DFT results

tetragonal KN3 (I4/mcm) / r2SCAN (remark: of the electrons alone, at long wavelengths) / n_max − n_min 0.221; vs experimental value: size of the birefringence = 0.14 (at 589 nm, approximate value)
Na2SO4-V / r2SCAN (remark: of the electrons alone, at long wavelengths) / n_max − n_min 0.0146; vs experimental value: size of the birefringence = 0.013 (thenardite)
monoclinic Ba2ZnSi2O7 (C2/c) / r2SCAN (remark: of the electrons alone, at long wavelengths) / n_max − n_min 0.0237
orthorhombic LiGaO2 (Pna2_1) / r2SCAN (remark: of the electrons alone, at long wavelengths) / n_max − n_min 0.0314
BaSi2O5 (Pnma) / r2SCAN (remark: of the electrons alone, at long wavelengths) / n_max − n_min 0.0276
rutile SnO2 (P4_2/mnm) / r2SCAN (remark: of the electrons alone, at long wavelengths) / n_max − n_min 0.0863; vs experimental value: size of the birefringence = 0.1 (cassiterite, single crystal, natural gem)
orthorhombic BaMgF4 (Cmc2_1) / r2SCAN (remark: of the electrons alone, at long wavelengths) / n_max − n_min 0.0281
wurtzite AlN / r2SCAN (remark: of the electrons alone, at long wavelengths) / n_max − n_min 0.0487